Within r²SCAN, Ca2Pd2Ge [Fdd2] is found to have a superconducting Tc for a Coulomb pseudopotential of 0.10 of 0.00 K and a superconducting Tc for a Coulomb pseudopotential of 0.16 of 0.00 K.